Simulation summary

Task: estimate the r2SCAN meta-GGA result for platinum dialuminide (PtAl2) (space group #225) (fluorite-type structure, under a constant hydrostatic tension of 2 GPa, in tension along [111], other stresses relaxed, stress and strain counted from the hydrostatic state) (remark: past the first instability in r2SCAN).
Answer: shortest Pt–Al bond length at peak stress among bonds present in the unstrained crystal 2.55 angstrom, d_max(Pt–Al) at peak stress over pairs that are neighbors at zero strain 3.13 angstrom, shortest interatomic distance d(Al–Al) at the highest stress for pairs that were neighbours before straining 2.92 angstrom and length of the longest original Al–Al bond at the stress maximum 3.32 angstrom